Computed values

RPA, on RPBE's structures predicts that Co₃Mg₂Si (0001) [P6₃/mmc] (sites: 2) has an adsorption energy of CO in the RPA of -1.11 eV.

RPA, on RPBE's structures predicts that Ta₂CAs (0001) [P6₃/mmc] has an adsorption energy of CO in the RPA of -1.73 eV.

RPA, on RPBE's structures gives cubic niobium stannide (001) (sites: 2) an adsorption energy of CO in the RPA of -2.85 eV.

RPA, on RPBE's structures gives TiHfN (100) [Cmmm] an adsorption energy of CO in the RPA of -2.05 eV.

RPA, on RPBE's structures gives V₃Zr₂Si₄ (100) [P2₁/c] an adsorption energy of CO in the RPA of -1.40 eV.

the study of adsorption in the RPA (on RPBE's orbitals and r2SCAN+rVV10's structures) predicts that the (110) surface of ZnBeTe2 [I-42d] (sites: 1) has an adsorption energy of CO in the RPA of -0.40 eV.

RPA, on RPBE's structures gives CuHfGe (101̄1) [P6̄2m] (sites: 2) an adsorption energy of CO in the RPA of -2.02 eV.

RPA, on RPBE's structures predicts that the (10-10) surface of NiCuSb2 [P-3m1] has an adsorption energy of CO in the RPA of -0.43 eV.

RPA, on RPBE's structures predicts that Ni₅Ge₃ (001) [C2/c] (sites: 2) has an adsorption energy of CO in the RPA of -1.26 eV.

RPA, on RPBE's structures gives the (100) surface of AuSb2 [Pa-3] an adsorption energy of CO in the RPA of -0.04 eV.

RPA, on RPBE's structures predicts that the (100) surface of CsCl-type LiAg [Pm-3m] (sites: 2) (remark: relaxed again to a volume 10% larger than its try's) has an adsorption energy of CO in the RPA of -0.23 eV.

RPA, on RPBE's structures gives the (010) surface of NdRh2As [Cmcm] an adsorption energy of CO in the RPA of -1.88 eV.

RPA, on RPBE's structures gives Ga₂Ti (001) [I4₁/amd] (sites: 2) an adsorption energy of CO in the RPA of -1.04 eV.

RPA, on RPBE's structures gives the (110) surface of Ta4NbSi3 [I4/mcm] (sites: 2) an adsorption energy of CO in the RPA of -2.61 eV.

RPA, on RPBE's structures gives Rh₆CaGeP₃ (0001) [P6̄m2] (sites: 2) an adsorption energy of CO in the RPA of -1.90 eV.

RPA, on RPBE's structures gives Co₂CaSi₃ (100) [Cmcm] an adsorption energy of CO in the RPA of -1.49 eV.

RPA, on RPBE's structures predicts that the (112) surface of Y2Ru2Si [Immm] (sites: 2) has an adsorption energy of CO in the RPA of -2.09 eV.

RPA, on RPBE's structures predicts that Ru₃LuB₂ (0001) [P6/mmm] (sites: 2) has an adsorption energy of CO in the RPA of -2.16 eV.

RPA, on RPBE's structures predicts that TaHf₂B₆ (0001) [P6/mmm] (sites: 2) has an adsorption energy of CO in the RPA of -2.19 eV.

RPA, on RPBE's structures predicts that the (100) surface of B20 NiSi [P213] has an adsorption energy of CO in the RPA of -0.75 eV.

RPA, on RPBE's structures predicts that the (20-1) surface of Ag2Au2Zn [C2/c] has an adsorption energy of CO in the RPA of -0.16 eV.

RPA, on RPBE's structures gives the (010) surface of La2RuZn [P21/m] an adsorption energy of CO in the RPA of -2.33 eV.

RPA, on RPBE's structures gives MgPrGe (001) [I4/mmm] an adsorption energy of CO in the RPA of -0.39 eV.

RPA, on RPBE's structures predicts that the (001) surface of HfTi2AlN [Cmcm] has an adsorption energy of CO in the RPA of -2.51 eV.